Cu2InBSe4 (I-4), Se antisite on the In site (SeIn), in the growth that favours it most; r2SCAN with HSE06 band edges; defect formation energy ΔHD,q (q = +1, EF = EV) 0.95 eV; defect formation energy ΔHD,q (q = 0, EF = EV) 1.43 eV; defect formation energy ΔHD,q (q = -1, EF = EV) 2.35 eV; defect formation energy ΔHD,q (q = -2, EF = EV) 3.69 eV; defect formation energy ΔHD,q (q = -3, EF = EV) 5.46 eV